W2Ag (Fmmm) by LDA => formation energy 0.4 eV per atom
Ba4Y3LuO10 (Cm), (010) in-plane biaxial strain of -3% by PBEsol => calculated Eg^dir 2.488 eV
Sc2PBi (P63/mmc), (11-20) in-plane biaxial strain of +1.5% by optB88-vdW => average volume per atom 23 Å³/atom
In3GaAlN5 (R3m) by r²SCAN => formation energy -0.4 eV per atom
CdZn2In2O6 (R3m) by MACE-MPA-0 (machine-learned potential) => Voigt–Reuss–Hill shear modulus 37.49 GPa, VRH-averaged elastic modulus E 102.2 GPa, elastic stiffness coefficient c11 185.5 GPa, elastic stiffness coefficient c12 120.1 GPa, elastic stiffness coefficient c13 81.24 GPa, elastic stiffness coefficient c33 185.0 GPa
Ca2Ag3La (P4/mmm) by r²SCAN => crystallographic density Dx 5.783 g/cm^3, ⟨dNN⟩ 3.220 Å, a 3.706 Å, lattice parameter c 11.35 Å, Ag-site bond distance averaged over the first neighbor shell 3.402 Å
TlGaPBi (Cc) by r²SCAN => average volume per atom 29 Å³/atom
TiNbWAl (I4/mmm) by SCAN (remark: doubtful: it includes the strain energy of another functional's geometry) => formation energy -0.3 eV per atom